| Formula | System | Functional | Remark | Result |
|---|---|---|---|---|
| non-crystalline In-Ga oxide of metal composition In:Ga = 1:1 | O atom (bonded to 1 In and 2 Ga; 2.74 Å from the defect) at interstitial H (charge -1; as a hydroxyl; nearest metals Ga at 2.3 Å, Ga at 2.5 Å, In at 2.6 Å, Ga at 2.6 Å and In at 2.9 Å) | HSE06 on r²SCAN geometries | such values missed their lab check; a learned potential made the glass; metals trap two of the electrons, and in HSE06 such forms are almost never as stable as charge +1; includes a lasting rearrangement of the glass | C_Q (e²qQ/h) of ¹⁷O 6.19 MHz |
| amorphous Ga-Zn oxide (Ga:Zn = 5:1) | O atom (bonded to 3 Ga; 2.81 Å from the defect) at interstitial H (charge -1; as H on metal; nearest metals Ga at 1.6 Å, Ga at 1.6 Å, Ga at 2.9 Å, Ga at 3.0 Å and Ga at 3.3 Å) | HSE06 on r²SCAN geometries | such values missed their lab check; a learned potential made the glass; usually not the lowest form at this charge | C_Q (e²qQ/h) of ¹⁷O 6.23 MHz |
| amorphous In-Ga oxide (In:Ga = 1:5) | O atom (bonded to 3 Ga at 1.84 to 2.05 Å), defect-free, quenched sample 3 | LAK on r²SCAN geometries | such values missed their lab check; a learned potential made the glass | C_Q (e²qQ/h) of ¹⁷O 4.40 MHz |
| non-crystalline In-Zn oxide of metal composition In:Zn = 5:1 | O atom (bonded to 5 In; to 4 In without the defect; 3.92 Å from the defect) at interstitial H (charge -1; as a hydroxyl; nearest metals In at 2.6 Å, In at 2.6 Å, In at 2.7 Å, Zn at 2.9 Å and In at 2.9 Å) | r2SCAN | such values missed their lab check; a learned potential made the glass; it may ionize in a larger cell; metals trap two of the electrons, and in HSE06 such forms are almost never as stable as charge +1; includes a lasting rearrangement of the glass | C_Q (e²qQ/h) of ¹⁷O 2.34 MHz; EFG asymmetry parameter η 0.73 |
| amorphous In-Zn oxide (In:Zn = 2:1) | O atom (bonded to 4 In; 2.85 Å from the defect) at an O vacancy (charge 0; the missing O was bonded to 3 In and 1 Zn; nearest metals Zn at 1.8 Å, In at 1.8 Å, In at 2.5 Å, In at 2.7 Å and Zn at 3.8 Å) | LAK on r²SCAN geometries | such values missed their lab check; a learned potential made the glass | C_Q (e²qQ/h) of ¹⁷O 2.23 MHz |
| amorphous InGaZnO_x (In/Ga/Zn molar ratio 1/4/1) | O atom (bonded to 3 Ga at 1.86 to 1.92 Å), defect-free quenched configuration #3 | r²SCAN with semicore states | such values missed their lab check; a learned potential made the glass | C_Q (e²qQ/h) of ¹⁷O 5.94 MHz |
| amorphous InGaZnO_x (In/Ga/Zn molar ratio 5/1/3) | O atom (bonded to 1 In and 3 Zn; 2.81 Å from the defect) at an O vacancy holding one H (charge -1; as H on metal; the missing O was bonded to 3 In and 1 Zn; nearest metals In at 2.0 Å, In at 2.0 Å, Zn at 2.3 Å, In at 2.5 Å and In at 3.7 Å) | HSE06 on r²SCAN geometries | such values missed their lab check; a learned potential made the glass; it may ionize in a larger cell; metals trap two of the electrons, and in HSE06 such forms are almost never as stable as charge +1 | C_Q (e²qQ/h) of ¹⁷O 2.77 MHz |
| non-crystalline In-Zn oxide of metal composition In:Zn = 1:1 | O atom (bonded to 2 In and 1 Zn; 3.14 Å from the defect) at interstitial H (charge -1; as a hydroxyl; nearest metals Zn at 2.6 Å, Zn at 2.6 Å, In at 2.7 Å, In at 2.7 Å and Zn at 3.0 Å) | HSE06 on r²SCAN geometries | such values missed their lab check; a learned potential made the glass; it may ionize in a larger cell; metals trap two of the electrons, and in HSE06 such forms are almost never as stable as charge +1; includes a lasting rearrangement of the glass | C_Q (e²qQ/h) of ¹⁷O 5.63 MHz |
| non-crystalline In-Ga oxide of metal composition In:Ga = 1:2 | O atom (bonded to 3 Ga; 3.21 Å from the defect) at an O vacancy holding two H (charge +2; as one H on metal and a hydroxyl; the missing O was bonded to 2 In and 1 Ga; nearest metals Ga at 1.9 Å, In at 2.7 Å, Ga at 3.0 Å, Ga at 3.2 Å and In at 3.4 Å) | LAK on r²SCAN geometries | such values missed their lab check; a learned potential made the glass | C_Q (e²qQ/h) of ¹⁷O 5.97 MHz |
| In2O3 (amorphous) | O atom (bonded to 4 In; 2.92 Å from the defect) at interstitial H (charge -1; as a hydroxyl; nearest metals In at 2.4 Å, In at 2.5 Å, In at 2.7 Å, In at 2.9 Å and In at 2.9 Å) | LAK on r²SCAN geometries | such values missed their lab check; a learned potential made the glass; it may ionize in a larger cell; metals trap two of the electrons, and in HSE06 such forms are almost never as stable as charge +1; includes a lasting rearrangement of the glass | C_Q (e²qQ/h) of ¹⁷O -1.08 MHz |
| non-crystalline In-Ga oxide of metal composition In:Ga = 3:1 | O atom (bonded to 3 In and 1 Ga; to 2 In and 2 Ga without the defect; 3.59 Å from the defect) at an O vacancy holding one H (charge +1; as H on metal; the missing O was bonded to 2 In and 2 Ga; nearest metals Ga at 1.9 Å, In at 2.3 Å, Ga at 2.4 Å, In at 2.5 Å and Ga at 3.4 Å) | LAK on r²SCAN geometries | such values missed their lab check; a learned potential made the glass; the structure isn't a minimum in HSE06; includes a lasting rearrangement of the glass | C_Q (e²qQ/h) of ¹⁷O -2.95 MHz |
| amorphous InGaZnO_x (In/Ga/Zn molar ratio 2/1/1) | O atom (bonded to 4 In; 3.45 Å from the defect) at an O vacancy (charge 0; the missing O was bonded to 1 In, 2 Ga and 1 Zn; nearest metals Ga at 1.6 Å, Ga at 1.6 Å, In at 2.2 Å, Zn at 2.4 Å and In at 3.7 Å) | HSE06 on r²SCAN geometries | such values missed their lab check; a learned potential made the glass; the sign means little, as η is near 1 | C_Q (e²qQ/h) of ¹⁷O -3.06 MHz |
| amorphous InGaZnO_x (In/Ga/Zn molar ratio 2/3/1) | O atom (bonded to 1 In and 2 Ga; 2.96 Å from the defect) at an O vacancy holding two H (charge 0; as two H on metals; the missing O was bonded to 2 In and 2 Ga; nearest metals Ga at 2.2 Å, In at 2.3 Å, In at 2.4 Å, Ga at 2.5 Å and In at 3.4 Å) | LAK on r²SCAN geometries | such values missed their lab check; a learned potential made the glass | C_Q (e²qQ/h) of ¹⁷O 5.43 MHz |
| non-crystalline In-Ga oxide of metal composition In:Ga = 2:1 | O atom (bonded to 2 In and 1 Ga at 1.82 to 2.17 Å), defect-free quenched configuration #3 | r²SCAN with semicore states | such values missed their lab check; a learned potential made the glass | C_Q (e²qQ/h) of ¹⁷O 4.52 MHz |
| amorphous In-Ga-Zn oxide (In:Ga:Zn = 3:1:1) | O atom (bonded to 1 In and 2 Ga; 3.13 Å from the defect) at an O vacancy holding two H (charge +2; as one H on metal and a hydroxyl; the missing O was bonded to 1 In and 2 Ga; nearest metals Ga at 1.9 Å, Ga at 2.2 Å, In at 2.8 Å, In at 3.4 Å and In at 3.5 Å) | HSE06 on r²SCAN geometries | such values missed their lab check; a learned potential made the glass | C_Q (e²qQ/h) of ¹⁷O 5.82 MHz |
| non-crystalline Ga-Zn oxide of metal composition Ga:Zn = 1:2 | O atom (bonded to 4 Zn; 2.46 Å from the defect) at an O vacancy (charge 0; the missing O was bonded to 1 Ga and 2 Zn; nearest metals Zn at 1.3 Å, Ga at 1.6 Å, Zn at 2.2 Å, Zn at 3.4 Å and Ga at 3.4 Å) | LAK on r²SCAN geometries | such values missed their lab check; a learned potential made the glass | C_Q (e²qQ/h) of ¹⁷O 3.42 MHz |
| a-InGaZnO4 obtained at a quenching rate of 3 K ps⁻¹ | O atom (bonded to 2 In and 2 Zn; to 2 In and 1 Zn without the defect; 3.86 Å from the defect) at interstitial H (charge -1; as a hydroxyl; nearest metals Zn at 2.5 Å, In at 2.5 Å, Zn at 2.5 Å, In at 2.6 Å and Zn at 2.6 Å) | HSE06 on r²SCAN geometries | such values missed their lab check; a learned potential made the glass; it may ionize in a larger cell; metals trap two of the electrons, and in HSE06 such forms are almost never as stable as charge +1; includes a lasting rearrangement of the glass | C_Q (e²qQ/h) of ¹⁷O -3.46 MHz |
| non-crystalline Ga-Zn oxide of metal composition Ga:Zn = 1:1 | O atom (bonded to 2 Ga and 1 Zn; 3.55 Å from the defect) at interstitial H (charge +1; as a hydroxyl; nearest metals Zn at 2.3 Å, Zn at 2.4 Å, Zn at 2.4 Å, Zn at 2.6 Å and Ga at 3.6 Å) | LAK on r²SCAN geometries | such values missed their lab check; a learned potential made the glass | C_Q (e²qQ/h) of ¹⁷O 3.93 MHz |
| amorphous In-Ga-Zn oxide (In:Ga:Zn = 3:2:1) | O atom (bonded to 3 In and 1 Ga at 1.85 to 2.43 Å), defect-free, quenched sample 6 | r²SCAN with semicore states | such values missed their lab check; a learned potential made the glass | C_Q (e²qQ/h) of ¹⁷O -2.81 MHz |
| non-crystalline Ga-Zn oxide of metal composition Ga:Zn = 2:1 | O atom (bonded to 2 Ga and 1 Zn; 2.77 Å from the defect) at interstitial H (charge +1; as a hydroxyl; nearest metals Zn at 2.3 Å, Ga at 2.4 Å, Ga at 2.9 Å, Zn at 3.0 Å and Ga at 3.1 Å) | LAK on r²SCAN geometries | such values missed their lab check; a learned potential made the glass; includes a lasting rearrangement of the glass | C_Q (e²qQ/h) of ¹⁷O 4.71 MHz |
| amorphous InGaZnO_x (In/Ga/Zn molar ratio 5/1/6) | O atom (bonded to 1 In and 2 Zn; 3.33 Å from the defect) at an O vacancy (charge +2; the missing O was bonded to 2 In and 2 Zn; nearest metals Zn at 2.2 Å, In at 2.2 Å, Zn at 2.6 Å, In at 2.6 Å and Ga at 3.3 Å) | r2SCAN | such values missed their lab check; a learned potential made the glass | C_Q (e²qQ/h) of ¹⁷O 5.40 MHz; EFG asymmetry parameter η 0.54 |
| amorphous InGaZnO_x (In/Ga/Zn molar ratio 2/1/3) | O atom (bonded to 4 In; 2.70 Å from the defect) at an O vacancy holding two H (charge 0; as two H on metals; the missing O was bonded to 2 In and 2 Zn; nearest metals In at 2.2 Å, In at 2.2 Å, Zn at 2.4 Å, Zn at 3.1 Å and Zn at 3.1 Å) | HSE06 on r²SCAN geometries | such values missed their lab check; a learned potential made the glass | C_Q (e²qQ/h) of ¹⁷O 2.59 MHz |
| amorphous InGaZnO_x (In/Ga/Zn molar ratio 2/1/2) | O atom (bonded to 1 In, 1 Ga and 2 Zn; 3.70 Å from the defect) at interstitial H (charge +1; as a hydroxyl; nearest metals Zn at 2.5 Å, In at 2.7 Å, Zn at 2.7 Å, In at 2.8 Å and In at 3.5 Å) | HSE06 on r²SCAN geometries | such values missed their lab check; a learned potential made the glass; includes a lasting rearrangement of the glass | C_Q (e²qQ/h) of ¹⁷O -2.24 MHz |
| non-crystalline Ga-Zn oxide of metal composition Ga:Zn = 1:5 | O atom (bonded to 3 Ga; 3.57 Å from the defect) at an O vacancy holding one H (charge -1; as H on metal; the missing O was bonded to 1 Ga and 3 Zn; nearest metals Ga at 1.6 Å, Zn at 1.8 Å, Zn at 2.1 Å, Zn at 2.7 Å and Ga at 3.2 Å) | LAK on r²SCAN geometries | such values missed their lab check; a learned potential made the glass; metals trap two of the electrons, and in HSE06 such forms are almost never as stable as charge +1 | C_Q (e²qQ/h) of ¹⁷O 4.28 MHz |
| amorphous InGaZnO_x (In/Ga/Zn molar ratio 1/2/1) | O atom (bonded to 2 In and 2 Zn at 2.04 to 2.22 Å), defect-free quenched configuration #6 | LAK on r²SCAN geometries | such values missed their lab check; a learned potential made the glass; the sign means little, as η is near 1 | C_Q (e²qQ/h) of ¹⁷O 1.84 MHz |
| amorphous InGaZnO_x (In/Ga/Zn molar ratio 1/3/6) | O atom (bonded to 1 In, 1 Ga and 1 Zn at 1.85 to 2.13 Å), defect-free quenched configuration #7 | r²SCAN with semicore states | such values missed their lab check; a learned potential made the glass | C_Q (e²qQ/h) of ¹⁷O 3.37 MHz |
| amorphous InGaZnO_x (In/Ga/Zn molar ratio 1/1/2) | O atom (bonded to 2 In, 1 Ga and 1 Zn; 2.40 Å from the defect) at an O vacancy holding two H (charge +2; as one H on metal and a hydroxyl; the missing O was bonded to 1 In, 1 Ga and 2 Zn; nearest metals Zn at 2.0 Å, Zn at 2.0 Å, In at 2.2 Å, Ga at 2.4 Å and Zn at 3.4 Å) | HSE06 on r²SCAN geometries | such values missed their lab check; a learned potential made the glass | C_Q (e²qQ/h) of ¹⁷O 4.16 MHz |
| amorphous InGaZnO_x (In/Ga/Zn molar ratio 3/1/2) | O atom (bonded to 1 In and 2 Ga; 3.21 Å from the defect) at interstitial H (charge +1; as a hydroxyl; nearest metals Zn at 2.3 Å, Zn at 2.5 Å, Zn at 2.8 Å, Ga at 3.1 Å and Zn at 3.1 Å) | HSE06 on r²SCAN geometries | such values missed their lab check; a learned potential made the glass | C_Q (e²qQ/h) of ¹⁷O 5.96 MHz |
| amorphous In-Ga-Zn oxide (In:Ga:Zn = 1:3:2) | O atom (bonded to 3 Ga; 2.80 Å from the defect) at an O vacancy (charge +2; the missing O was bonded to 2 Ga and 1 Zn; nearest metals Ga at 2.0 Å, Zn at 2.2 Å, Ga at 2.2 Å, Ga at 2.9 Å and Ga at 2.9 Å) | HSE06 on r²SCAN geometries | such values missed their lab check; a learned potential made the glass | C_Q (e²qQ/h) of ¹⁷O 5.82 MHz |
| amorphous InGaZnO_x (In/Ga/Zn molar ratio 4/1/1) | O atom (of a hydroxyl; neighbours Zn at 2.10 Å (which has 4 O), In at 2.25 Å (5 O), In at 2.28 Å (6 O); H at 0.973 Å; 0.97 Å from the defect) at interstitial H (charge -1; as a hydroxyl; nearest metals Zn at 2.3 Å, In at 2.6 Å, In at 2.6 Å, Zn at 2.9 Å and In at 3.0 Å) | LAK on r²SCAN geometries | such values missed their lab check; a learned potential made the glass; it may ionize in a larger cell; metals trap two of the electrons, and in HSE06 such forms are almost never as stable as charge +1 | C_Q (e²qQ/h) of ¹⁷O -6.66 MHz; EFG asymmetry parameter η 0.33 |
| non-crystalline In-Zn oxide of metal composition In:Zn = 1:5 | O atom (bonded to 5 Zn; to 4 Zn without the defect; 3.53 Å from the defect) at an O vacancy with one H 4.0 Å away (charge -1; as H on metal; the missing O was bonded to 4 Zn; the metals nearest to the vacant site are In at 1.9 Å, Zn at 2.0 Å, Zn at 2.0 Å, Zn at 2.0 Å and In at 3.2 Å) | HSE06 on r²SCAN geometries | such values missed their lab check; a learned potential made the glass; it may ionize in a larger cell; metals trap two of the electrons, and in HSE06 such forms are almost never as stable as charge +1 | C_Q (e²qQ/h) of ¹⁷O -2.77 MHz |
| non-crystalline In-Zn oxide of metal composition In:Zn = 1:2 | O atom (bonded to 1 In and 3 Zn; 3.11 Å from the defect) at an O vacancy holding one H (charge +1; as H on metal; the missing O was bonded to 3 Zn; nearest metals Zn at 1.7 Å, Zn at 1.8 Å, Zn at 2.7 Å, Zn at 2.9 Å and Zn at 3.2 Å) | HSE06 on r²SCAN geometries | such values missed their lab check; a learned potential made the glass | C_Q (e²qQ/h) of ¹⁷O 1.37 MHz |